DFT results

| Formula | Case | Theory | Mean in-plane stress, positive in tension [N/m] |
|---|---|---|---|
| Hf1 Se1 Te1 | two-dimensional (2D) nanosheet, +3% biaxial strain in its plane | r2SCAN | 2.135 |